DFT results

When Ni2Au3CuSn6 (P-31c) (pressure: 8 GPa) is calculated with r2SCAN meta-GGA, the mean density of states in a window of roughly ±0.4 eV centred on EF is 0.342 states/eV per atom.
When Nb5B6 (Cmmm) (uniaxial [010] strain of +1.5%) is calculated with DFT-LDA, the mean density of states in a window of roughly ±0.4 eV centred on EF is 0.303 states/eV per atom.
We ran HSEsol on Zr5CdPb3 (P63/mcm) and found that its mean density of states in a window of roughly ±0.4 eV centred on EF is 0.595 states/eV per atom.
When Au9InSn2 (P-6m2) (-1.5% biaxial strain in the (0001) plane) is calculated with DFT-LDA, the mean density of states in a window of roughly ±0.4 eV centred on EF is 0.330 states/eV per atom.
When Zr2Si (Pnma) is calculated with r2SCAN meta-GGA, the mean density of states in a window of roughly ±0.4 eV centred on EF is 0.877 states/eV per atom and the E − E(P4/nmm) is -1.34 meV/atom.
We ran r2SCAN+rVV10+SOC on HfZr3Pb2As2 (P-3m1) (P-3m1 ordered phase, 0% dissimilar pairs) and found that its mean density of states in a window of roughly ±0.4 eV centred on EF is 0.662 states/eV per atom.
When Nb3Cr3C2N4 (P3m1) is calculated with PBEsol+SOC, the mean density of states in a window of roughly ±0.4 eV centred on EF is 0.580 states/eV per atom, the largest local spin magnetic moment μ_spin is 2.602 Bohr magnetons and the magnitude of the largest atomic orbital magnetic moment is 0.030 Bohr magnetons.
We ran DFT (PBEsol) on Ti10TaNb (C2/m) (+3.6% equibiaxial strain in (001), other strain components zero) and found that its mean density of states in a window of roughly ±0.4 eV centred on EF is 1.685 states/eV per atom, its strain energy Es is 33.27 meV/atom and its average of the two in-plane principal stresses (tension taken as positive) is 8.055 GPa.